DFT results

## C on Ga's site with added H near the interface of Al2O3 on GaN(0001), Al2O3/GaN interface 1, gallium-polar (0001) orientation of the GaN, 1.3 Å into the GaN
HSE06 results
remark: one site in one model; a metastable level; the passivant doesn't stay bonded at the defect; this method missed its lab check
energy of the +1/0 transition level relative to the valence-band edge of GaN: 1.18 eV

## O vacancy plus H close to the interface between Al2SiO5 and the (0001) face of GaN, Al2SiO5/GaN interface #1 (Ga-polar, (0001)), 0.8 Å on the amorphous Al2SiO5 side
HSE06 results
remark: one site in one model; one charge is only metastable; the passivant doesn't stay bonded at the defect; this method missed its lab check
energy of the +3/+2 transition level relative to the valence-band edge of GaN: 4.11 eV
energy of the +2/+1 transition level relative to the valence-band edge of GaN: -0.35 eV

## missing oxygen atom with 2 added hydrogen atoms near the interface of SiO2 with the polar faces of GaN, SiO2/GaN interface #1 (Ga-polar, (0001)), 0.7 Å on the amorphous SiO2 side
HISS results
remark: one site in one model; the passivant doesn't stay bonded at the defect; the same calculation in HSE06 missed its lab check
energy of the +4/+2 transition level relative to the valence-band edge of GaN: 0.88 eV

## V_Ga close to the coherent Al0.25Ga0.75N/GaN(0001) heterointerface, Al0.25Ga0.75N strained to GaN, 1.6 Å deep on the Al0.25Ga0.75N side of interface 1 with Ga-polar (0001) GaN, 4 N neighbours
HISS results
remark: one site in one model; the same calculation in HSE06 missed its lab check
energy of the 0/-1 transition level relative to the valence-band edge of GaN: 1.66 eV
energy of the -1/-2 transition level relative to the valence-band edge of GaN: 2.17 eV
energy of the -2/-3 transition level relative to the valence-band edge of GaN: 2.72 eV

## V_N–F complex near the Si3N4/polar GaN interface, Si3N4/GaN interface 1, gallium-polar (0001) orientation of the GaN, 3.9 Å into the GaN
TASK results
remark: one site in one model; a metastable level in HSE06; the same calculation in HSE06 missed its lab check
energy of the +2/+1 transition level relative to the valence-band edge of GaN: 2.42 eV
energy of the +1/0 transition level relative to the valence-band edge of GaN: 2.06 eV

## interstitial H near the interface of pseudomorphic Al0.5Ga0.5N on GaN(0001), 2.4 Å into the Al0.5Ga0.5N from interface 1, the Ga face, (0001), of GaN against Al0.5Ga0.5N, bonded to 1 N at charge +1, bonded to 1 Al + 2 Ga at charge -1
TASK results
remark: one site in one model; a metastable level in HSE06; the same calculation in HSE06 missed its lab check
energy of the 0/-1 transition level relative to the valence-band edge of GaN: 1.34 eV

## missing O atom near the interface of a HfO2 film on GaN(0001), HfO2/GaN interface #2 (N-polar, (000-1)), 2.1 Å on the amorphous HfO2 side, bonded to 3 Hf
HSE06 results
remark: one site in one model; a lower structure may be missing; this method missed its lab check
energy of the +2/+1 transition level relative to the valence-band edge of GaN: 2.51 eV
conduction band minimum of GaN minus the (+2/+1) charge transition level: 0.70 eV
+2/+1 trap level above the valence band edge of amorphous HfO2: 3.30 eV
EC − Et (+2/+1, a-HfO2): 2.25 eV